First-principles data

We ran RPBE ΔSCF on r²SCAN+rVV10 geometries on a Cl atom (bonded to Mo, and to 2 Ru of the surface) of intact adsorbed MoOCl4 on Ru(0001) surface with a 1/4 ML p(2×2) oxygen adlayer in hcp hollow sites (adsorbed at an areal density of 0.99/nm²) (remark: its lab check passed, but had no case like this; at best metastable, as a reacted form is lower) and found that its Cl 2p3/2 binding energy (referenced to the Fermi level, calibrated to one measured line) is 198.84 eV.

When the gas-phase ligand exchange Cu(acac)2 + AlH(CH3)2 → CuH(acac) + Al(acac)(CH3)2 (acac: acetylacetonate) is calculated with transition-state theory with Eckart tunneling on r²SCAN-D4//ωB97X-D3(BJ) (remark: not checked against measurements; in ωB97M-V at 300 °C it's limited by collisions, so only an upper bound; overstated, as the saddle lies below the reactants), the log10 of the high-pressure-limit rate constant (cm³ molecule⁻¹ s⁻¹) at 100 °C is -9.5, the log10 of the high-pressure-limit rate constant (cm³ molecule⁻¹ s⁻¹) at 200 °C is -9.4, the log10 of the high-pressure-limit rate constant (cm³ molecule⁻¹ s⁻¹) at 300 °C is -9.4 and the log10 of the high-pressure-limit rate constant (cm³ molecule⁻¹ s⁻¹) at 400 °C is -9.4.

We ran PBE0-D3(BJ)/SMD//B3LYP-D4 with no outer waters on the aqueous conversion of [MoO2(C4H3O6)(OH)(H2O)]²⁻ (distorted octahedral, singlet, ligand bound by 1 alcohol O and 1 carboxyl O, protonated at alcohol O) to [MoO2(C4H3O6)(OH)]²⁻ (octahedral, singlet, ligand bound by 1 alcohol O and 2 carboxyl O, protonated at alcohol O) (balanced by liquid water; ligand, in any protonation state: L-tartrate) (remark: not checked against measurements) and found that its standard Gibbs energy difference (products − reactants) at 25 °C is -8.3 kJ/mol.

When Au on Zn's site in wurtzite ZnO (P63mc) (charge -1, Au relaxed off the site, no free-carrier scattering, 1e20 defects/cm³, averaged over directions) is calculated with PBEsol (partly with r²SCAN force constants) + T-matrix and Boltzmann transport (remark: the same calculation in r2SCAN missed its lab check on dopants that give free carriers; the defect's scattering is probably a little low), the phonon thermal conductivity at 300 K with mean free paths limited to 20 nm by boundary scattering is 7.83 W/m·K, the phonon thermal conductivity at 300 K with mean free paths limited to 100 nm by boundary scattering is 12.4 W/m·K and the phonon thermal conductivity at 300 K with mean free paths limited to 1000 nm by boundary scattering is 16.9 W/m·K.

When the reaction SnCl4(g) → SnCl3* + Cl* (dissociative adsorption) at two bonded surface atoms (bare Ge and bare Ge) on Ge(110) with H termination away from the reaction site (lateral cell area of 1.36 nm²) is calculated with HSE06-D3(BJ)//r²SCAN+rVV10 with a ωB97M-V cluster correction (remark: not checked against measurements), the reaction energy from separated reactants to product is -2.60 eV.

When the reaction RuF₂* + H* → RuF* + HF* on Ru/Si-terminated CsCl-type RuSi(110) is calculated with rev-vdW-DF2 (remark: this method missed its lab check), the transition-state energy relative to the separately adsorbed reactants is 0.72 eV.

We ran r2SCAN meta-GGA on a Ga atom (bonded to 4 O; 3.85 Å from the defect) at interstitial H (charge -1; as a hydroxyl; nearest metals Ga at 2.5 Å, Zn at 2.7 Å, In at 2.8 Å, Ga at 3.4 Å and Zn at 3.6 Å) in amorphous 1:1:4 indium-gallium-zinc oxide (remark: not checked against measurements; a learned potential made the glass; metals trap two of the electrons, and in HSE06 such forms are almost never as stable as charge +1; includes a lasting rearrangement of the glass; without the cell's charged background, about 0.2 eV higher per unit of positive charge; with the core hole its sign may differ) and found that its Ga 1s binding energy shift in the initial-state approximation, relative to the Ga mean in the pristine film is 0.06 eV and its change in the atom's initial-state Ga 1s binding energy on introducing the defect is 0.29 eV.

We ran transition-state theory on ωB97M-V//r²SCAN+rVV10 on the reaction C3H8(g) → CH(CH3)2* + H* (dissociative adsorption; CH(CH3)2 goes to the Al rest atom and H to the Al adatom) at an adatom and the nearest rest atom (bare Al and bare Al) on clean AlN(0001) with a 2×2 Al-adatom reconstruction (lateral cell area of 1.00 nm²) (remark: r2SCAN+rVV10 missed its lab check on barriers) and found that its base-10 logarithm of the per-site rate (s⁻¹, per free site) of barrier crossing from the gas at 1 Torr and 1100 °C is -0.9, its base-10 logarithm of the per-site rate (s⁻¹, per free site) of barrier crossing from the gas at 1 Torr and 1350 °C is -0.4 and its base-10 logarithm of the per-site rate (s⁻¹, per free site) of barrier crossing from the gas at 1 Torr and 1600 °C is 0.1.